First-principles data

[hybrid DFT (HSE06)] Nb-V compound NbV2 [Fd-3m]: density of states within about 0.2 eV of the Fermi level = 1.250 states/eV per atom, elastic constant C11 = 204.4 GPa, elastic constant C12 = 214.8 GPa, elastic constant C44 = 9.84 GPa
[OFR2] Hf2InN [P63/mmc]: density of states within about 0.2 eV of the Fermi level = 0.351 states/eV per atom
[hybrid DFT (HSE06)] Cu3ZnAl2 [P4/mmm]: density of states within about 0.2 eV of the Fermi level = 0.165 states/eV per atom
[DFT-PBEsol] Ta-Nb compound Ta3Nb4 [I4/mmm], -2.4% biaxial strain in the (001) plane: density of states within about 0.2 eV of the Fermi level = 1.410 states/eV per atom, energy relative to the unstrained cell = 15.59 meV/atom, mean in-plane stress, positive in tension = -6.801 GPa
[WC] TiNi [Pmma], on the lattice of TiPd: density of states within about 0.2 eV of the Fermi level = 1.242 states/eV per atom, mean Fermi velocity = 2.471 10⁵ m/s
[DFT-PBEsol] Li2B (lithium boride) [R-3m], on the lattice of Mg2B: density of states within about 0.2 eV of the Fermi level = 0.270 states/eV per atom, Drude plasma energy (mean over directions) = 4.695 eV, Drude plasma energy (in the basal plane) = 5.311 eV, Drude plasma energy (along c) = 3.117 eV, resistivity times mean free path, ρλ (mean over directions) = 15.72 10⁻¹⁶ Ω m², resistivity times mean free path, ρλ (in the basal plane) = 12.55 10⁻¹⁶ Ω m²
[DFT (LDA)] Ti-Nb-Ir compound Ti3Nb3Ir2 [Pmm2]: density of states within about 0.2 eV of the Fermi level = 0.886 states/eV per atom
[r2SCAN+SOC] ZrCu5Sb (zirconium copper antimonide) [P4/mmm]: density of states within about 0.2 eV of the Fermi level = 0.585 states/eV per atom
[DFT (LDA)] YGaH6 (yttrium gallium hydride) [R-3m], +1% biaxial strain in the (0001) plane: density of states within about 0.2 eV of the Fermi level = 0.103 states/eV per atom
[LDA+SOC] ZrRh2Ni [P4/mmm]: density of states within about 0.2 eV of the Fermi level = 1.112 states/eV per atom
[DFT (r2SCAN)] AlTi4GeN2 [P-6m2]: density of states within about 0.2 eV of the Fermi level = 0.430 states/eV per atom
[DFT (r2SCAN)] La-Pd-Cu-Zn compound LaPdCuZn [R3m]: density of states within about 0.2 eV of the Fermi level = 0.581 states/eV per atom, mean Fermi velocity = 5.151 10⁵ m/s